Simulation summary

HfS3SeV (P3m1, No. 156) was studied in PBEsol+DMFT, where its largest long-lived d-shell local moment in the paramagnetic state equals 0.898 Bohr magnetons, its largest instantaneous d-electron local moment equals 1.949 Bohr magnetons and its QP mass enhancement equals 1.854.
NbW4Zr (F-43m, No. 216) was studied in PBEsol+DMFT, where its largest long-lived d-shell local moment in the paramagnetic state equals 0.052 Bohr magnetons, its largest instantaneous d-electron local moment equals 1.745 Bohr magnetons and its QP mass enhancement equals 1.021.
Within PBEsol+DMFT, C4MoNbTi2 (P4mm, No. 99) is found to have a largest long-lived d-shell local moment in the paramagnetic state of 0.128 Bohr magnetons, a largest instantaneous d-electron local moment of 1.730 Bohr magnetons and a QP mass enhancement of 1.083.
Within PBEsol+DMFT, ilmenite-type zinc metatitanate is found to have a largest long-lived d-shell local moment in the paramagnetic state of 0.051 Bohr magnetons and a largest instantaneous d-electron local moment of 1.172 Bohr magnetons.
MoSn2 (I4/mcm) was studied in PBEsol+DMFT, where its largest long-lived d-shell local moment in the paramagnetic state equals 0.134 Bohr magnetons, its largest instantaneous d-electron local moment equals 1.743 Bohr magnetons and its QP mass enhancement equals 1.116.
Within PBEsol+DMFT, MnNaSe2 (I-4m2, No. 119) is found to have a largest long-lived d-shell local moment in the paramagnetic state of 3.758 Bohr magnetons and a largest instantaneous d-electron local moment of 3.925 Bohr magnetons.
ordered Zr0.75Ti0.25N (Pmm2, No. 25) was studied in PBEsol+DMFT, where its largest long-lived d-shell local moment in the paramagnetic state equals 0.081 Bohr magnetons, its largest instantaneous d-electron local moment equals 1.400 Bohr magnetons and its QP mass enhancement equals 1.057.
NbO7Sc2V (Cm, No. 8) was studied in PBEsol+DMFT, where its largest long-lived d-shell local moment in the paramagnetic state equals 1.896 Bohr magnetons and its largest instantaneous d-electron local moment equals 2.151 Bohr magnetons.
Ag2Li2S4Ti (C222, No. 21) was studied in PBEsol+DMFT, where its largest long-lived d-shell local moment in the paramagnetic state equals 0.000 Bohr magnetons and its largest instantaneous d-electron local moment equals 1.503 Bohr magnetons.
Within PBEsol+DMFT, MnGaGe (P4/nmm) (-0.8% uniaxial strain along [100]) is found to have a largest long-lived d-shell local moment in the paramagnetic state of 2.381 Bohr magnetons and a largest instantaneous d-electron local moment of 2.882 Bohr magnetons.
AuMgPdTi (F-43m, No. 216) was studied in PBEsol+DMFT, where its largest long-lived d-shell local moment in the paramagnetic state equals 0.366 Bohr magnetons, its largest instantaneous d-electron local moment equals 1.713 Bohr magnetons and its QP mass enhancement equals 1.268.
Mo2AlC (R-3m) (on the lattice of Ti2AlC) was studied in PBEsol+DMFT, where its largest long-lived d-shell local moment in the paramagnetic state equals 0.190 Bohr magnetons, its largest instantaneous d-electron local moment equals 1.754 Bohr magnetons and its QP mass enhancement equals 1.125.
GaTi3 (Pm-3m, No. 221) was studied in PBEsol+DMFT, where its largest long-lived d-shell local moment in the paramagnetic state equals 0.216 Bohr magnetons, its largest instantaneous d-electron local moment equals 1.672 Bohr magnetons and its QP mass enhancement equals 1.258.
CaFe2Al3 (P4/mmm) (+1.12% shear strain between [110] and [001]) was studied in PBEsol+DMFT, where its largest long-lived d-shell local moment in the paramagnetic state equals 1.161 Bohr magnetons, its largest instantaneous d-electron local moment equals 1.984 Bohr magnetons and its QP mass enhancement equals 2.518.
Within PBEsol+DMFT, Hf3TiSe5Te3 (P3m1) is found to have a largest long-lived d-shell local moment in the paramagnetic state of 0.105 Bohr magnetons, a largest instantaneous d-electron local moment of 1.494 Bohr magnetons and a QP mass enhancement of 1.084.
Within PBEsol+DMFT, AlHfNi6 (P-6m2, No. 187) is found to have a largest long-lived d-shell local moment in the paramagnetic state of 0.099 Bohr magnetons, a largest instantaneous d-electron local moment of 1.005 Bohr magnetons and a QP mass enhancement of 1.388.
In2Ni3Se2 (R-3m, No. 166) (biaxially strained by -0.75% in the (11-20) plane) was studied in PBEsol+DMFT, where its largest long-lived d-shell local moment in the paramagnetic state equals 0.075 Bohr magnetons, its largest instantaneous d-electron local moment equals 0.980 Bohr magnetons and its QP mass enhancement equals 1.295.
CGa2Mn2Y (P4/mmm, No. 123) (uniaxial strain ε = -3% along [100]) was studied in PBEsol+DMFT, where its largest long-lived d-shell local moment in the paramagnetic state equals 1.476 Bohr magnetons, its largest instantaneous d-electron local moment equals 2.383 Bohr magnetons and its QP mass enhancement equals 2.772.
Mg6NbPb3V2 (C2/m, No. 12) was studied in PBEsol+DMFT, where its largest long-lived d-shell local moment in the paramagnetic state equals 3.481 Bohr magnetons and its largest instantaneous d-electron local moment equals 3.665 Bohr magnetons.
Co2GaGe2 (P-3m1, No. 164) was studied in PBEsol+DMFT, where its largest long-lived d-shell local moment in the paramagnetic state equals 0.071 Bohr magnetons, its largest instantaneous d-electron local moment equals 1.344 Bohr magnetons and its QP mass enhancement equals 1.273.
Within PBEsol+DMFT, Al2AsO8V (F-43m, No. 216) is found to have a largest long-lived d-shell local moment in the paramagnetic state of 0.000 Bohr magnetons and a largest instantaneous d-electron local moment of 1.474 Bohr magnetons.
Cu3Ni4 (R3, No. 146) (using the Pt4Cu3 cell parameters) was studied in PBEsol+DMFT, where its largest long-lived d-shell local moment in the paramagnetic state equals 0.531 Bohr magnetons, its largest instantaneous d-electron local moment equals 1.037 Bohr magnetons and its QP mass enhancement equals 3.642.
Within PBEsol+DMFT, Y3Co2Ni (P4/mmm) is found to have a largest long-lived d-shell local moment in the paramagnetic state of 0.518 Bohr magnetons, a largest instantaneous d-electron local moment of 1.504 Bohr magnetons and a QP mass enhancement of 1.883.
V6CN2 (P312) (on the lattice of Ta6CN2) was studied in PBEsol+DMFT, where its largest long-lived d-shell local moment in the paramagnetic state equals 0.335 Bohr magnetons, its largest instantaneous d-electron local moment equals 1.962 Bohr magnetons and its QP mass enhancement equals 1.489.